Computed values

r2SCAN predicts that hcp Ni has a net magnetic moment μ of 0.74 Bohr magnetons per atom. Experimentally, Ni (Fm-3m) has a saturation moment per atom of 0.6 μB (bulk).

PBE predicts that the (110) surface of Fe3CoB2 (Fmm2) (5.4 Å film) has a net magnetic moment μ of 1.28 Bohr magnetons per atom.